{"formula": "the aqueous oxidation of the Ge-Ge bond of Ge(GeH3)F2-GeH3 (a cluster model of germanium) by HO2⁻", "case": "3 further explicit waters, etchant at 1 mol/L, multistep oxidation", "xc": "ωB97M-V/SMD//B3LYP-D4", "remark": "this method missed its lab check", "electronic energy of the pre-reaction complex with respect to the separated reactants [kJ mol⁻¹]": -39.7, "electronic energy of the adduct intermediate relative to the separated reactants [kJ mol⁻¹]": -93.2, "electronic energy of the post-reaction complex with respect to the separated reactants [kJ mol⁻¹]": -490.5}
{"formula": "ZnO", "case": "tin–nitrogen complex (Sn_Zn–N_O), charge +1, atom: O with 1 Sn at 2.00 Å and 3 Zn at 2.03 to 2.08 Å, 2.0 Å from the defect", "xc": "r²SCAN", "QTAIM atomic charge of O in the ground state [e]": -1.27, "Δq_Bader(O) relative to the pristine bulk [e]": 0.00}
{"formula": "aqueous cleavage of the Ge-O bond of GeF3-OSiH3 (a cluster model of SiGe's oxide) by H2O2 (keeping its O-O bond)", "case": "3 further explicit waters, etchant at 1 mol/L, associative path", "xc": "ωB97M-V/SMD//B3LYP-D4", "remark": "this method missed its lab check; in ωB97M-V/SMD it lies below a neighboring minimum, so is no barrier from that side", "Gibbs energy ΔG of transition state 3 (hydrogen transfer step) with respect to infinitely separated reactants at 25 °C [kJ mol⁻¹]": -18.8}
{"formula": "pristine TiN(100)", "case": "Mo(C6H6)2 adsorbed on a full inhibitor layer of acetylacetone (enol) (bound by Hacac → C5H7O2* + ½ H2; 3.4 per nm²), 1.78 nm² cell", "xc": "transition-state theory on r2SCAN+rVV10", "remark": "not checked against measurements; a structure isn't fully relaxed; its electronic state is in doubt; with estimated vibrations", "kB T² d ln k_des/dT for molecular desorption at 250 °C [eV]": 0.49, "log₁₀ of the Arrhenius prefactor for desorption of the intact molecule, in s⁻¹, at 250 °C": 16.4, "150 °C rate constant for desorption as the intact molecule, as log10(k/s⁻¹)": 10.6, "250 °C rate constant for desorption as the intact molecule, as log10(k/s⁻¹)": 11.7, "350 °C rate constant for desorption as the intact molecule, as log10(k/s⁻¹)": 12.5}
{"formula": "first transition state in the aqueous cleavage of the Si-N bond of SiF3-N(SiH3)2 (a cluster model of silicon nitride) by acid hydrolysis with H3O⁺", "case": "3 further explicit waters, etchant at 1 mol/L, associative path; at this point: Si-O forms", "xc": "B3LYP-D4/C-PCM", "Si-N bond distance (bond to the leaving group) [Å]": 1.683, "magnitude of the imaginary vibrational frequency [1/cm]": 125, "Si···O distance for the bond being formed [Å]": 2.518, "attack angle relative to the bond to the leaving group [°]": 81}
{"formula": "amorphous Si3N4 with 4.3 NH2 and 4.3 NH per nm²", "case": "reaction [C5H7O2]* + Ru(cymene)(chd) → [C5H7O2]Ru(cymene)* + chd (Ru(cymene)(chd) = (1,3-cyclohexadiene)(p-cymene)ruthenium) at a full inhibitor layer of acetylacetone (enol) (bound by Hacac + NH2* → C5H7O2* + NH3; 3.4 per nm²), 1.16 nm² cell", "xc": "rev-vdW-DF2//r2SCAN+rVV10", "remark": "not checked against measurements; its edge-sharing tetrahedra may be unusually reactive; one patch of a glass that a learned potential made; the slab has a lower form", "ΔE, separated reactants → separated products [eV]": 2.15}
{"formula": "the gas-phase ligand exchange SiH2Cl2 + Al(C2H5)3 → SiHCl2CH2CH3 + AlH(C2H5)2", "xc": "ωB97X-D3(BJ)", "bond length r(Si–H) (reactant 1, reacting bond) [Å]": 1.47, "Mayer bond order of the reacting Si-H bond in the first reactant": 0.94, "atomic charge of Si in the first reactant from Hirshfeld population analysis [e]": 0.35, "r(Al-C) for the reacting bond of reactant 2 [Å]": 1.96, "Mayer bond order of the reacting Al-C bond in the second reactant": 1.03, "Hirshfeld charge of the aluminum atom in the second reactant [e]": 0.57}
{"formula": "interstitial H near the a-HfO₂/a-InGa₃Zn₂O₈ interface", "case": "6.3 Å into the amorphous InGa3Zn2O8 from interface 1, bonded to 1 O at charge +1, bonded to 1 Ga + 1 Zn at charge -1", "xc": "HSE06", "remark": "one site in one model; one charge is only metastable; the glass itself may hold the carrier; includes a wider rearrangement of the stack; not converged with the cell's size; this method missed its lab check; includes rebonding", "offset ΔQ of the potential energy minima in the configuration coordinate diagram, +1/-1 [amu^½ Å]": 24.4}
{"formula": "rhombohedral perovskite LaAlO₃", "case": "lanthanum vacancy, charge -3", "xc": "r²SCAN", "remark": "such values missed their lab check", "initial-state chemical shift of the O 1s binding energy with respect to the defect-free host, averaged over 3 atoms located 2.7 Å from the center of the defect [eV]": -0.69, "initial-state chemical shift of the O 1s binding energy with respect to the defect-free host, averaged over 6 atoms located 2.8 Å from the center of the defect [eV]": -0.53, "initial-state chemical shift of the O 1s binding energy with respect to the defect-free host, averaged over 3 atoms located 2.9 Å from the center of the defect [eV]": -0.41}
{"formula": "gas-phase dissociation Mo(EtCp)(CO)2 → Mo(EtCp)(CO) + CO", "xc": "r2SCAN-D4//ωB97X-D3(BJ)", "remark": "not checked against measurements", "energy required to break the bond at T = 0 K [eV]": 2.38}
{"formula": "surface reaction IrCl₃(ads) + H(ads) → IrCl₂(ads) + HCl(ads) on Si-terminated IrSi(011) (lattice parameters b < a < c)", "xc": "r2SCAN+rVV10//rev-vdW-DF2", "remark": "this method puts whole depositions too far uphill; a bond is so stretched that an adsorbate may be little more than its pieces", "energy of reaction with all species adsorbed separately [eV]": 0.62}
{"formula": "m-Hf₀.₅Zr₀.₅O₂ (110) slab in vacuum (P21/c, 8 cation layers)", "case": "Hf and Zr in alternate planes, with 1 × (O replaced by 2 F) on each face per 38 Å² cell", "xc": "r2SCAN+rVV10", "remark": "not checked against measurements", "percentage change from bulk in the separation of cation layers 1 and 2 (labelled from the surface whose vacuum level is higher) [%]": -7.0, "percentage change from bulk in the separation of cation layers 2 and 3 (labelled from the surface whose vacuum level is higher) [%]": 3.0, "percentage change from bulk in the separation of cation layers 3 and 4 (labelled from the surface whose vacuum level is higher) [%]": -1.7, "percentage change from bulk in the separation of cation layers 4 and 5 (labelled from the surface whose vacuum level is higher) [%]": 1.1, "percentage change from bulk in the separation of cation layers 5 and 6 (labelled from the surface whose vacuum level is higher) [%]": -1.7, "percentage change from bulk in the separation of cation layers 6 and 7 (labelled from the surface whose vacuum level is higher) [%]": 2.8}
{"formula": "single V atom on S-deficient freestanding monolayer 1H-WS₂, one S atom removed from the top surface", "case": "at the transition state for passing through", "xc": "r2SCAN+rVV10", "z (mid-plane of the sheet = 0) [Å]": -0.26, "net Bader charge of V [e]": 1.05, "Hirshfeld-partitioned spin magnetization on V [μ_B]": 0.32, "total magnetic moment [μ_B]": 1, "shortest V-W distance [Å]": 2.29, "shortest V-S distance [Å]": 2.30}
{"formula": "reaction Cu(hfac)(vtms)* → Cu(hfac)* + vtms* on Al-terminated θ-CuAl2(001) precovered with 15.9 Al per nm²", "case": "1.83 nm² cell, hfac: hexafluoroacetylacetonate, vtms: vinyltrimethylsilane, SiC5H12", "xc": "harmonic transition-state theory on rev-vdW-DF2", "remark": "this method missed its lab check on clean surfaces' barriers; the surface itself rearranges; a bond is so stretched that an adsorbate may be little more than its pieces; an adsorbed state may be short-lived; it may split as it lands; only an estimate, as no saddle converged; may be too fast, as any rise to the separated fragments isn't counted; further bonds break past the saddle", "log10(kf/s⁻¹) at 200 °C": 9.6, "log10(kf/s⁻¹) at 300 °C": 10.2, "log10(kf/s⁻¹) at 400 °C": 10.6}
{"formula": "sublimation 1/2 Zn2(C6H19N4Si)2(Et)2(s) → ZnC8H24N4Si(g) (C6H19N4Si has SMILES CN(C)[Si]([NH-])(N(C)C)N(C)C)", "case": "molecular crystal, space group P21/c, 2 formula units per primitive cell", "xc": "PBE0-D4//rev-vdW-DF2", "remark": "the same calculation in rev-vdW-DF2 missed its lab check on differences between like compounds", "static-lattice sublimation energy [kJ mol⁻¹]": 138.7, "heat of sublimation at 298 K (approximated as static energy − 2RT) [kJ mol⁻¹]": 133.7}
{"formula": "adsorbate-free Si(100) with buckled Si-Si dimers in a p(2×2) arrangement", "case": "S atom (bonded to 2 O) of intact adsorbed SO2, coverage 0.85 per nm²", "xc": "r2SCAN ΔSCF on r2SCAN+rVV10 geometries", "remark": "not checked against measurements", "initial-state contribution to the S 2p3/2 core-level shift relative to S bonded to 2 O in gas-phase SO₂ [eV]": -1.92}